r2SCAN run on C6Ge2Si3Sn (P1) finished: volume per atom = 12.2 Å³ per atom
r2SCAN run on ThAu2Si2 (I4/mmm), (100) surface, 6.5 Å film finished: average distance from each atom to its closest neighbor = 2.597 angstrom, vertical distance between the film's topmost and bottommost nuclei = 4.594 angstrom, closest atom–atom distance = 2.329 angstrom
PBEsol+SOC run on HfNbMnCo (F-43m) finished: magnetic moment = 0.26 μB/atom
r2SCAN run on NbSiZr (Pnma) finished: a-axis lattice constant = 7.002 angstrom, lattice constant b = 3.640 angstrom, lattice parameter c = 8.494 angstrom, D_calc = 6.512 g/cm3, average distance from each atom to its closest neighbor = 2.668 angstrom, closest atom–atom distance = 2.613 angstrom
HSE06 run on CoNiSi3Ta(11-20) surface (R3m), d_slab = 5.8 Å finished: calculated energy gap = 0.00 eV
LDA run on In2RhY6 (P-62m), neutral Xe interstitial (Xe_i), relative to the pure elements, supercell of 27 atoms (remark: doubtful: it includes the strain energy of another functional's geometry) finished: defect formation energy = 2.63 eV
vdW-DF2 run on fluorite-type PtSn2 (Fm-3m), Ga substituting for Pt, 1 in 8 (remark: doubtful: it includes the strain energy of another functional's geometry) finished: energy of substitution = 1.42 eV
PBEsol run on GaPt4Zn3(100) surface (I4/mmm), d_slab = 4.0 Å finished: surface formation energy = 1.78 J m⁻²
LDA run on Hf2ZrNbN4 (R-3m), (11-20) surface, 7.9 Å film finished: work function Φ = 3.28 eV
r2SCAN+rVV10 run on ordered In0.5Ga0.5S0.125Se0.875 (P1), neutral Ga monovacancy (VGa) (site 1 of 4), relative to the pure elements, supercell of 32 atoms finished: defect formation energy = 2.53 eV
PBEsol run on MoSi2Ti2 (P4/mbm), neutral Ti-on-Mo antisite defect (TiMo), 40 atoms/cell finished: density of states within about 0.4 eV of the Fermi energy = 0.495 states/eV per atom
PBEsol run on Al3Ti2Zn, thin film exposing the (100) face, roughly 8 angstroms thick, using the ordered phase's crystallographic axes, outermost aluminum atoms replaced by tin finished: density of states within about 0.2 eV of the Fermi energy = 0.613 states/eV per atom